{"compound": "Al3Nb", "space_group": "I4/mmm", "system": "Cl_i, Strukturbericht D0_22", "method": "r²SCAN + defect scattering theory", "remark": "not checked against measurements; only the initial slope, as a whole at.% may add far less; may not be converged with the cell's size; another form has nearly the same energy", "orientationally averaged specific residual resistivity (dilute limit) [μΩ cm per at.%]": 47.9, "Δρ0,a/c in the dilute limit [μΩ cm per at.%]": 35.0, "Δρ0,c per at.% in the dilute limit [μΩ cm per at.%]": 73.6}
{"compound": "amorphous phase of In-Ga-Zn-O with 2:1:3 cation stoichiometry", "system": "O atom (bonded to 2 In and 1 Zn at 1.96 to 2.06 Å), sample 2, generated by quenching, no defect introduced", "method": "DFT (r2SCAN)", "remark": "such values missed their lab check; a learned potential made the glass", "¹⁷O quadrupole coupling C_Q (eQV_zz/h) [MHz]": -3.60, "asymmetry parameter of the nuclear quadrupole interaction": 0.72}
{"compound": "the gas-phase dissociation CH2NMe2 → CH3N(CH)CH3 + H", "system": "parent molecule: dimethylaminomethyl radical", "method": "PBE0-D3(BJ)//ωB97X-D3(BJ)", "remark": "not checked against measurements", "D_0 [eV]": 3.13}
{"compound": "Zn and Zr co-doped wurtzite GaN (16.7% and 16.7% of cation sites, respectively)", "system": "(0001) film, -2% biaxial strain, one Ga32Zn8Zr8N48 SQS", "method": "DFT (r2SCAN)", "remark": "not checked against measurements", "unit-cell dimension a [angstrom]": 3.208, "cell parameter c [angstrom]": 5.313}
{"compound": "OH-terminated amorphous SiO2 (4.1 OH nm⁻²)", "system": "etch step (*O)2SiF2 + Cl2(g) → (*O)SiClF2 + *OCl (Cl2 breaking the Si-O back bond; once the site has reacted with 1 HF), at the Si atom initially bonded to two F (1.57, 1.58 Å) and two O (1.61, 1.61 Å), 1.61 Å bond cleaved, 1.45 nm² surface cell", "method": "r²SCAN+rVV10", "remark": "this method missed its lab check on barriers; a lower path may exist; one patch of a glass that a learned potential made; one site of one small amorphous model; the surface is metastable, as it has a lower form", "reaction barrier measured from the adsorbed initial state [eV]": 2.82, "ΔE‡ measured from the separated reactants [eV]": 2.46, "reverse activation energy [eV]": 1.51, "overall Ea (max. rise from any state to a later state) [eV]": 2.82}
{"compound": "gas-phase electron-impact dissociative ionization TiH3(SH) + e⁻ → TiH2(SH)⁺ (rearranged) + H + 2e⁻", "method": "B2GP-PLYP-D3(BJ)//ωB97X-D3(BJ)", "remark": "not checked against measurements", "reaction threshold energy from thermochemistry at 0 K [eV]": 9.40}
{"compound": "amorphous InGaZnO4 (a-InGaZnO4)", "system": "Ga atom (bonded to 4 O; 3.47 Å from the defect) at an O vacancy holding two H (charge 0; as two H on metals; the missing O was bonded to 3 In and 1 Ga; nearest metals Ga at 1.7 Å, In at 2.1 Å, In at 2.3 Å, In at 2.6 Å and Zn at 3.4 Å)", "method": "LAK on r²SCAN geometries", "remark": "such values missed their lab check; a learned potential made the glass", "NQCC C_Q for Ga-71 [MHz]": 25.8}
{"compound": "reaction Mo((CH3)3CN)2(N(CH3)2)2* → Mo((CH3)3CN)2(N(CH3)2)* + N(CH3)2* on Mo(110) precovered with 9.1 H per nm²", "system": "supercell area of 1.75 nm²", "method": "harmonic transition-state theory on optB88-vdW//rev-vdW-DF2", "remark": "the same calculation in rev-vdW-DF2 missed its lab check on clean surfaces' barriers; may be too fast, as any rise to the separated fragments isn't counted", "log10 kf(200 °C) in s⁻¹": 6.3, "log10 kf(300 °C) in s⁻¹": 7.5, "log10 kf(400 °C) in s⁻¹": 8.3, "log₁₀ of the reaction probability per gas-surface collision at 300 °C, without blocking by the layer": 0.0}
{"compound": "4H-SiC", "system": "H_i–V_Si center, polytype: 4H, site: Si (k), charge: -2, electron spin: 1/2, defect point group: ~C1", "method": "DD-PBE0 on HSE06 geometries", "spin population summed over all C atoms [electrons]": 0.92, "spin population summed over all H atoms [electrons]": 0.02, "spin population summed over all Si atoms [electrons]": 0.06}
{"compound": "amorphous HfO2 surface with an OH density of 6.7 nm⁻²", "system": "reaction HfCp2Me2 → Hf(C5H5)2Me* + Me* (HfCp2Me2 = bis(cyclopentadienyl)dimethylhafnium), surface cell area 1.19 nm²", "method": "rev-vdW-DF2//r²SCAN+rVV10", "remark": "not checked against measurements; one patch of a glass that a learned potential made", "E(adsorbed products) − E(separated reactants) [eV]": -0.71}
{"compound": "the reaction CHC(C)O* → CC(C)O* + H* on Ru(10-15)", "method": "optB88-vdW//rev-vdW-DF2", "remark": "the same calculation in rev-vdW-DF2 missed its lab check", "activation energy from the adsorbed reactant [eV]": 0.75}
{"compound": "4L MoS2 (AbA/BcB/AbA/BcB)", "system": "stacking order: bottom → top, anions: uppercase, doping: symmetric dual gate, carrier temperature: 300 K, geometry: fixed", "method": "rev-vdW-DF2 with spin-orbit coupling", "remark": "not checked against measurements", "fractional carrier population of layer 1 from the bottom at a p-type doping of 3×10¹³ cm⁻²": 0.16, "fractional carrier population of layer 2 from the bottom at a p-type doping of 3×10¹³ cm⁻²": 0.36, "fractional carrier population of layer 3 from the bottom at a p-type doping of 3×10¹³ cm⁻²": 0.32, "fractional carrier population of layer 4 from the bottom at a p-type doping of 3×10¹³ cm⁻²": 0.17, "fractional carrier population of layer 1 from the bottom at a p-type doping of 1×10¹³ cm⁻²": 0.12, "fractional carrier population of layer 2 from the bottom at a p-type doping of 1×10¹³ cm⁻²": 0.41}
{"compound": "amorphous Ga2O3 (a-Ga2O3)", "system": "O vacancy (charge +1; the missing O was bonded to 3 Ga; nearest metals Ga at 1.7 Å, Ga at 1.9 Å, Ga at 2.4 Å, Ga at 3.3 Å and Ga at 3.6 Å)", "method": "HSE06 on r²SCAN geometries", "remark": "not checked against measurements; a learned potential made the glass; this form is never the stable one in HSE06", "root-mean-square width of the entire electron spin resonance spectrum arising from indium, gallium and hydrogen hyperfine interactions [mT]": 59.5, "standard deviation of the complete electron paramagnetic resonance line shape from hyperfine coupling to all indium, gallium and hydrogen nuclei but the single largest contributor [mT]": 39.3, "spin-density participation ratio normalised to a cell of about 180 atoms": 0.042}
{"compound": "gaseous In(SiCl3)Cl2", "system": "name: dichloro(trichlorosilyl)indium", "method": "ωB97M-V//ωB97X-D3(BJ)", "Cl 3p character of the vertically ionized orbital [%]": 65, "Si 3p character of the vertically ionized orbital [%]": 12, "In 5s character of the vertically ionized orbital [%]": 6, "In 5p character of the vertically ionized orbital [%]": 6, "Si 3s character of the vertically ionized orbital [%]": 5, "residual weight of the vertically ionized orbital after projecting out the occupied free-atom shells [%]": 5}
{"compound": "clean Si(001)-2×1, with one Sb atom in the nearest like top site that isn't bonded to the site", "system": "reaction SiH4(g) → SiH3* + H* (dissociative adsorption) at the two atoms of one dimer (bare Si and bare Si), 2.36 nm² cell", "method": "r²SCAN+rVV10", "remark": "not checked against measurements", "E_ads before reaction (negative = bound) [eV]": -0.37, "reaction energy from separated reactants to product [eV]": -2.32}
{"compound": "V_O filled by two H in amorphous In-Ga-Zn-O, In:Ga:Zn = 1:4:1", "system": "avg. over sites", "method": "r²SCAN + transition-state theory", "remark": "a learned potential made the glass; not checked against measurements", "decimal logarithm of the per-second rate of the lowest-barrier step from two metal-bonded H to one metal-bonded H plus a hydroxyl group at 100 °C, charge 0": 0.2, "decimal logarithm of the per-second rate of the lowest-barrier step from two metal-bonded H to one metal-bonded H plus a hydroxyl group at 250 °C, charge 0": 3.9, "decimal logarithm of the per-second rate of the lowest-barrier step from two metal-bonded H to one metal-bonded H plus a hydroxyl group at 400 °C, charge 0": 6.0}